Computed values

* ZrHfSi₂As₂ [P4mm]: optPBE-vdW volume 18.3 A^3/atom